Computed values

| Formula | Case | Functional | Remark | Calculated average energy of the lowest majority-spin Mo d gap state above the VB edge [eV] | Calculated bottom of the lowest majority-spin Mo d level in the gap (above the valence band edge) [eV] | Calculated upper edge of the lowest majority-spin Mo d impurity band in the gap above the valence band edge [eV] | Occupation of the lowest majority-spin Mo d level in the band gap [%] | Share on Mo of the lowest majority-spin Mo d level in the gap [%] |
|---|---|---|---|---|---|---|---|---|
| rutile GeO2 (P42/mnm) with Mo/(Mo+Ge) = 6.25% (2.2×10²¹ cm⁻³) | neutral dopants arranged periodically, fixed undoped r2SCAN cell, without spin-orbit interaction | LAK on r2SCAN geometries | not checked against measurements | 0.96 | 0.86 | 1.03 | 100 | 79 |